Crystal	Space group	Theory	Result
AlGeW	Fdd2	r2SCAN	electron occupation of the 4p subshell per germanium atom 2.8; occupied Ge 4p band center relative to the Fermi level -4.46 eV
Cu2Pt2Zr	C2/m	r2SCAN	electron occupation of the 4d subshell per zirconium atom 3.1; occupied Zr 4d band center relative to the Fermi level -3.10 eV; electron occupation of the 5d subshell per platinum atom 9.0; occupied Pt 5d band center relative to the Fermi level -3.50 eV; electron occupation of the 3d subshell per copper atom 9.7; occupied Cu 3d band center relative to the Fermi level -2.81 eV
OSe2Tl6	C2/m	r2SCAN+rVV10	electron occupation of the 4p subshell per selenium atom 4.5; barycentre of the filled part of the Se 4p band referenced to the valence band edge Ev -2.65 eV
P2S3TeY6	C2/m	r2SCAN	electron occupation of the 4d subshell per yttrium atom 2.1; electron occupation of the 3p subshell per phosphorus atom 3.9; occupied P 3p band center relative to the Fermi level -3.51 eV; electron occupation of the 5s subshell per tellurium atom 1.6; occupied Te 5s band center relative to the Fermi level -12.88 eV; electron occupation of the 5p subshell per tellurium atom 4.5
Ga4Y3Zn2	C2/m	r2SCAN	electron occupation of the 4d subshell per yttrium atom 2.2; occupied Y 4d band center relative to the Fermi level -2.15 eV; electron occupation of the 3d subshell per zinc atom 9.9; occupied Zn 3d band center relative to the Fermi level -7.53 eV; electron occupation of the 4s subshell per gallium atom 1.1; occupied Ga 4s band center relative to the Fermi level -6.86 eV
tetragonal perovskite HfO3Sr	-	r2SCAN	electron occupation of the 5d subshell per hafnium atom 1.8; barycentre of the filled part of the Hf 5d band referenced to the valence band edge Ev -2.72 eV; electron occupation of the 2p subshell per oxygen atom 5.1; barycentre of the filled part of the O 2p band referenced to the valence band edge Ev -1.66 eV
H3Na	C2/m	r2SCAN+rVV10	electron occupation of the 1s subshell per hydrogen atom 1.2; barycentre of the filled part of the H 1s band referenced to the valence band edge Ev -4.42 eV
C12H14Cl6N2Pu	P-1	r2SCAN+rVV10	electron occupation of the 5f subshell per plutonium atom 4.9; barycentre of the filled part of the Pu 5f band referenced to the valence band edge Ev -1.08 eV; electron occupation of the 2p subshell per carbon atom 2.8; barycentre of the filled part of the C 2p band referenced to the valence band edge Ev -4.99 eV; electron occupation of the 3p subshell per chlorine atom 5.4; barycentre of the filled part of the Cl 3p band referenced to the valence band edge Ev -1.68 eV
Cs2NaFeF6	Fm-3m	r2SCAN+U	electron occupation of the 5p subshell per cesium atom 5.9; barycentre of the filled part of the Cs 5p band referenced to the valence band edge Ev -4.64 eV; electron occupation of the 3d subshell per iron atom 5.5; barycentre of the filled part of the Fe 3d band referenced to the valence band edge Ev -4.91 eV; electron occupation of the 2p subshell per fluorine atom 5.8; barycentre of the filled part of the F 2p band referenced to the valence band edge Ev -1.64 eV
Cs2O18Ta6Ti	P-3m1	r2SCAN	electron occupation of the 2p subshell per oxygen atom 4.9; barycentre of the filled part of the O 2p band referenced to the valence band edge Ev -2.20 eV
Ir5PdW2	Amm2	r2SCAN	electron occupation of the 5d subshell per tungsten atom 4.8; occupied W 5d band center relative to the Fermi level -3.96 eV; electron occupation of the 5d subshell per iridium atom 7.9; occupied Ir 5d band center relative to the Fermi level -4.04 eV; electron occupation of the 4d subshell per palladium atom 9.1; occupied Pd 4d band center relative to the Fermi level -4.40 eV
YbCoGa5	P4/mmm	r2SCAN	electron occupation of the 4s subshell per gallium atom 1.0; occupied Ga 4s band center relative to the Fermi level -6.41 eV; electron occupation of the 4p subshell per gallium atom 1.9; occupied Ga 4p band center relative to the Fermi level -3.53 eV